Computed values

We ran r2SCAN meta-GGA on BaCaAs2 (space group P-6m2, hexagonal) (remark: doubtful: the gap is so narrow that the bands may be inverted) and found that its electron effective mass is 0.23 m_e.